DFT results

[PBEsol] tetragonal Sr2ZrRuO6 (P4/mmm, tetragonal) (remark: not the ground state): magnetization M = 0.14 μB per atom
[PBEsol] monoclinic Hf2Sn2S7Te (Cm, monoclinic): V/N = 23.8 Å^3/atom
[r²SCAN+D3(BJ)] CuAu-ordered Ga2PAs (P-4m2, tetragonal): E_f = -0.48 eV/atom
[PBEsol] hexagonal Y3NTe3 (P-62m, hexagonal): E_f = -1.43 eV/atom
[PBE] L12 MnZn3 (Pm-3m), spins ferromagnetic: E_f = -0.02 eV/atom
[r²SCAN] In3AlN4 (Pc), +1% biaxial strain in the (001) plane: V/N = 14.3 Å^3/atom
[GLLB-SC] příbramite (copper antimony diselenide), (001)-plane biaxial strain: +3%, cell clamped out of plane: computed minimum direct band gap = 1.250 eV
[PBEsol] trigonal V2NbN3 (P-3m1, trigonal), in the unit cell of Hf2NbN3: density of states N(E) averaged over approximately EF ± 0.2 eV = 0.946 states/eV per atom
[MACE-MPA-0 (machine-learned potential)] antiperovskite Fe2Ni2N (P4/mmm, tetragonal), (001) plane strained biaxially by -2.4%: V/N = 10.2 Å^3/atom
[PBEsol] anti-CdCl2-type Cs2O (R-3m), -1.2% biaxial strain in the (0001) plane: hole conductivity effective mass (directional harmonic mean) = 2.293 mₑ, E_strain = 0.987 meV/atom, half-trace of the in-plane stress tensor (compression negative) = -0.356 GPa
[r²SCAN] monoclinic ZrTi3Si2Ge2 (Pm, monoclinic), at 8 GPa: distance from Si to its farthest first-shell neighbor = 2.783 Å, relative volume change = -4.956 %
[PBEsol] ScAsSe2Te, sheet, on the lattice of ScSbSe2Te (remark: without LO-TO splitting): highest Γ-point phonon frequency = 245 cm-1